{"formula": "Sr3Zn8Ga3", "sg": "No. 2", "case": "neutral V_Zn defect (8-fold site), 28-atom supercell, elemental reference states", "xc": "r2SCAN+rVV10", "remark": "doubtful: a label or description may not fit the structure that was computed", "E_form [eV]": 0.94}
{"formula": "ScHfZn2", "sg": "No. 123", "case": "(110) slab, slab thickness = 4.6 Å", "xc": "HSE", "E_vac − E_F [eV]": 3.69}